Calculations on BeO3Zn2 in Cmc21 with PET-OMat-S (machine-learned potential) yield a mixing enthalpy with respect to P63mc BeO and P63mc ZnO of 24.85 meV atom⁻¹.